DFT results

L12 FePd3 (Pm-3m, no. 221), biaxially strained by +3% in the (110) plane | GGA-PBEsol | theoretical VBM–CBM gap: 0.00 eV; vs measured: unstrained FePd3 (Pm-3m): band gap = 0 eV (a metal, no gap)
rhombohedral ordered Mg0.2Zn0.8S0.6Se0.4 (R3m, no. 160) | GGA-PBEsol | theoretical VBM–CBM gap: 1.49 eV
Ta2O5 (Cmmm), +2.4% biaxial strain in the (100) plane | HSE | theoretical VBM–CBM gap: 3.63 eV; vs measured: Ta2O5 (phase not stated): band gap = 4.0 eV (n-type)
monoclinic InAl6P4Sb3 (Cm, no. 8) | HSE | theoretical VBM–CBM gap: 0.90 eV